Compound, Symmetry, System, Theory, Remark, Result
O2 Pb1 Sn1, "P4mm, #99", +0.5% uniaxial strain along [110], rev-vdW-DF2, -, CBM effective mass 0.29 m_0
C2 Sn3, "Imm2, #44", -, SevenNet-0 (machine-learned potential), doubtful: it includes the strain energy of another functional's geometry, heat of formation 0.93 eV atom⁻¹
Co1 Mo1 Si1, "P-62m, #189", +1.5% uniaxial strain along [11-20], PET-MAD-S 1.6 (machine-learned potential), -, mean atomic volume 12.5 Å³ per atom
MnCo3, Pm-3m, -, r²SCAN, -, mean atomic volume 11.7 Å³ per atom